Simulation summary

clean Ru(0001) surface, bis(ethylcyclopentadienyl)ruthenium adsorbed on a full inhibitor layer of chlorotrimethylsilane (bound by SiMe3Cl → SiC3H8Cl* + ½ H2; 2.5 per nm²), less one molecule per cell,, 1.57 nm² cell by transition-state theory on r2SCAN+rVV10 (remark: not checked against measurements; a better pose may have been missed; the inhibitors move aside, over an unknown barrier; with estimated vibrations) → Arrhenius activation energy of molecular desorption (250 °C) 0.74 eV, log10 of the prefactor of molecular desorption in s⁻¹ (250 °C) 18.5, log10 of the rate constant of molecular desorption in s⁻¹ (150 °C) 9.7, log10 of the rate constant of molecular desorption in s⁻¹ (250 °C) 11.4, log10 of the rate constant of molecular desorption in s⁻¹ (350 °C) 12.5
non-crystalline Al2O3 with 7.2 surface OH groups per square nanometer, H2O adsorbed on a full inhibitor layer of butylphosphonic acid (bound by BuPO3H2 + OH* → PC4H10O3* + H2O; 5.4 per nm²), 1.11 nm² cell by transition-state theory on ωB97M-V//r2SCAN+rVV10 (remark: r2SCAN+rVV10 missed its lab check on layers' densities and losses; one patch of a glass that a learned potential made; the reference surface relaxed to a lower form; the slab has a lower form) → Arrhenius activation energy of molecular desorption (250 °C) 0.32 eV, log10 of the rate constant of molecular desorption in s⁻¹ (150 °C) 12.1, log10 of the rate constant of molecular desorption in s⁻¹ (250 °C) 12.8
clean W(110) surface, MoF6 adsorbed on a full inhibitor layer of butanal (bound by butanal → C4H7O* + ½ H2; 4.0 per nm²), 1.48 nm² cell by transition-state theory on optB88-vdW//r2SCAN+rVV10 (remark: not checked against measurements; the adsorbed precursor is ionized, so this holds only at about one per cell; with estimated vibrations) → Arrhenius activation energy of molecular desorption (400 °C) 1.00 eV, log10 of the rate constant of molecular desorption in s⁻¹ (250 °C) 5.6, log10 of the rate constant of molecular desorption in s⁻¹ (400 °C) 7.8, log10 of the rate constant of molecular desorption in s⁻¹ (550 °C) 9.2
non-crystalline HfO2 with 6.7 surface OH groups per square nanometer, tetrakis(dimethylamido)hafnium adsorbed on a full inhibitor layer of imidazole (bound by imidazole + OH* → C3H3N2* + H2O; 3.3 per nm²), less one molecule per cell,, 1.19 nm² cell by transition-state theory on rev-vdW-DF2//r2SCAN+rVV10 (remark: not checked against measurements; a better pose may have been missed; one patch of a glass that a learned potential made; with estimated vibrations) → Arrhenius activation energy of molecular desorption (250 °C) 0.94 eV, log10 of the rate constant of molecular desorption in s⁻¹ (150 °C) 7.9, log10 of the rate constant of molecular desorption in s⁻¹ (250 °C) 10.0, log10 of the rate constant of molecular desorption in s⁻¹ (350 °C) 11.5
H/O/TiN(111) with a full O layer on the next-layer N sites and an H:O ratio of 1:3, H sitting on O, dimethylbis(methylcyclopentadienyl)hafnium adsorbed, 1.62 nm² cell by transition-state theory on rev-vdW-DF2//r2SCAN+rVV10 (remark: not checked against measurements) → Arrhenius activation energy of molecular desorption (250 °C) 0.80 eV, log10 of the rate constant of molecular desorption in s⁻¹ (150 °C) 7.9, log10 of the rate constant of molecular desorption in s⁻¹ (250 °C) 9.8, log10 of the rate constant of molecular desorption in s⁻¹ (350 °C) 11.0, log10 of the rate constant of molecular desorption in s⁻¹ (450 °C) 11.8
hydroxylated SiO2(101) in the α-cristobalite phase with 4.9 single (Q³) silanol sites per nm², bis(ethylbenzene)molybdenum adsorbed, 1.63 nm² cell by transition-state theory on optB88-vdW//r2SCAN+rVV10 (remark: not checked against measurements) → Arrhenius activation energy of molecular desorption (250 °C) 1.07 eV, log10 of the rate constant of molecular desorption in s⁻¹ (150 °C) 5.1, log10 of the rate constant of molecular desorption in s⁻¹ (250 °C) 7.6, log10 of the rate constant of molecular desorption in s⁻¹ (350 °C) 9.2, log10 of the rate constant of molecular desorption in s⁻¹ (450 °C) 10.4
clean Mo(110) surface, AlCl3 adsorbed on a full inhibitor layer of aniline (bound by aniline → C6H6N* + ½ H2; 2.6 per nm²), less one molecule per cell,, 1.54 nm² cell by transition-state theory on optB88-vdW//r2SCAN+rVV10 (remark: not checked against measurements; with estimated vibrations) → Arrhenius activation energy of molecular desorption (250 °C) 2.97 eV, log10 of the rate constant of molecular desorption in s⁻¹ (150 °C) -18.5, log10 of the rate constant of molecular desorption in s⁻¹ (250 °C) -11.7, log10 of the rate constant of molecular desorption in s⁻¹ (350 °C) -7.1
hydroxylated (0001) face of hexagonal La2O3 at an areal OH density of 10.0 nm⁻², MoCl5 adsorbed, 1.20 nm² cell by transition-state theory on optB88-vdW//r2SCAN+rVV10 (remark: not checked against measurements; includes a rearrangement of the surface; the slab has a lower form; the surface has many forms, and lower ones may exist) → Arrhenius activation energy of molecular desorption (250 °C) 4.09 eV, log10 of the rate constant of molecular desorption in s⁻¹ (150 °C) -29.9, log10 of the rate constant of molecular desorption in s⁻¹ (250 °C) -20.5, log10 of the rate constant of molecular desorption in s⁻¹ (350 °C) -14.2, log10 of the rate constant of molecular desorption in s⁻¹ (450 °C) -9.7
bare Cu(100), MoCl5 adsorbed on a full inhibitor layer of (dimethylamino)trimethylsilane (bound by SiMe3(NMe2) → SiC5H14N* + ½ H2; 2.0 per nm²), less one molecule per cell,, 1.01 nm² cell by transition-state theory on optB88-vdW//r2SCAN+rVV10 (remark: not checked against measurements; with estimated vibrations) → Arrhenius activation energy of molecular desorption (400 °C) 3.53 eV, log10 of the rate constant of molecular desorption in s⁻¹ (250 °C) -16.5, log10 of the rate constant of molecular desorption in s⁻¹ (400 °C) -8.9, log10 of the rate constant of molecular desorption in s⁻¹ (550 °C) -4.1
hydroxylated monoclinic ZrO2(-111), with 4.5 bridging OH per nm², carrying the product of Mo(C6H6)2 → Mo(C6H6)* + C6H6, H2 adsorbed, 1.33 nm² cell by transition-state theory on r2SCAN+rVV10 (remark: not checked against measurements; the precursor's own reaction is doubtful) → Arrhenius activation energy of molecular desorption (250 °C) 0.02 eV, log10 of the prefactor of molecular desorption in s⁻¹ (250 °C) 13.1, log10 of the rate constant of molecular desorption in s⁻¹ (150 °C) 12.9, log10 of the rate constant of molecular desorption in s⁻¹ (250 °C) 13.0, log10 of the rate constant of molecular desorption in s⁻¹ (350 °C) 13.0, log10 of the rate constant of molecular desorption in s⁻¹ (450 °C) 13.0
pristine Si–Co–Si trilayer-terminated CoSi2(111), tricarbonyl(trimethylenemethane)ruthenium adsorbed on a full inhibitor layer of (dimethylamino)trimethylsilane (bound by SiMe3(NMe2) → SiC5H14N* + H*; 2.7 per nm²), less one molecule per cell,, 1.10 nm² cell by transition-state theory on optB88-vdW//r2SCAN+rVV10 (remark: not checked against measurements; with estimated vibrations) → Arrhenius activation energy of molecular desorption (250 °C) 0.86 eV, log10 of the rate constant of molecular desorption in s⁻¹ (150 °C) 7.3, log10 of the rate constant of molecular desorption in s⁻¹ (250 °C) 9.3, log10 of the rate constant of molecular desorption in s⁻¹ (350 °C) 10.6
distorted cubic TaN(100), bare, HfCl4 adsorbed on a full inhibitor layer of (dimethylamino)trimethylsilane (bound by SiMe3(NMe2) → SiC5H14N* + ½ H2; 1.9 per nm²), 1.54 nm² cell by transition-state theory on rev-vdW-DF2//r2SCAN+rVV10 (remark: not checked against measurements; its electronic state is in doubt; the ideal slab's distortion is peculiar to this cell; with estimated vibrations) → Arrhenius activation energy of molecular desorption (250 °C) 2.09 eV, log10 of the rate constant of molecular desorption in s⁻¹ (150 °C) -6.9, log10 of the rate constant of molecular desorption in s⁻¹ (250 °C) -2.1, log10 of the rate constant of molecular desorption in s⁻¹ (350 °C) 1.1